Calculated properties

Compound; Space group; Case; Functional; Remark; Result; measured
hexagonal Fe₃Ni; #194; at 8 GPa; vdW-DF-cx; -; "mean density of states in a window of roughly ±0.2 eV centred on EF 1.725 states/eV per atom; spin polarization near the Fermi level 55.23 %; highest spin magnetic moment among all atomic sites 0.816 μ_B"; -
cubic Mg₂GeSe₄; #227; -; TASK; doubtful: the gap is so narrow that the bands may be crossed or inverted; theoretical min. direct gap 0.099 eV; Mg2GeSe4 (orthorhombic, Pnma): band gap 2.02 eV (single crystal)